Calculated properties

a mean-field microkinetic model on RPBE//rev-vdW-DF2 (worse than guessing on published processes) predicts that thermal ALD of CoSi2 on Co/Si-terminated CoSi2(110) from Co(tmeda)Cl2, then SiH3N(CH3)2 (doses: 10 Pa for 2 s then 100 Pa for 10 s, with 5 s purges, tmeda: tetramethylethylenediamine) (remark: this model missed its lab check; growth from the precursor alone may be false; the model has no sink for the precursor's carbon, so any that stays limits growth; some by-products' volatility is assumed; no growth of CoSi2, with solid Si3N4 favoured; that may be false, as this functional puts deposition too far uphill; not yet steady) has a net Co GPC at 100 °C of 0.017 atoms/nm² and a net Si GPC at 100 °C of 0.034 atoms/nm².
a mean-field microkinetic model on r²SCAN+rVV10//rev-vdW-DF2 (worse than guessing on published processes) predicts that thermal ALD of Co films on the (0001) surface of Co with Cp2Co as precursor and N2O as coreactant (doses: 10 Pa for 2 s then 100 Pa for 10 s, with 5 s purges) (remark: this model missed its lab check; the model has no sink for the precursor's carbon, so any that stays limits growth; saturation is unsure, as dense layers rebuild the surface; self-limited growth) has a net Co GPC at 400 °C of 1.8 atoms/nm².
a mean-field microkinetic model on rev-vdW-DF2 (worse than guessing on published processes) gives thermal ALD of CoSi onto the (100) surface of CoSi, Co/Si-terminated, from cobaltocene, SiCl4 and H2 in sequence (doses: 10 Pa for 2 s then 100 Pa for 10 s then 100 Pa for 10 s, with 5 s purges) (remark: this model missed its lab check; growth from the precursor alone may be false; the model has no sink for the precursor's carbon, so any that stays limits growth; no growth of CoSi, with solid SiC favoured; that may be false, as this functional puts deposition too far uphill) a net Co GPC at 300 °C of 0.13 atoms/nm² and a net Si GPC at 300 °C of 0.21 atoms/nm².